DFT results

According to r2SCAN, V3W3Si2 (R32) has a magnetic moment of 0.00 μB/atom.
According to r2SCAN, Y$_{36}$TaW$_5$O$_{72}$ (P$\bar{1}$, #2) has a volume of 13.5 Å3/atom.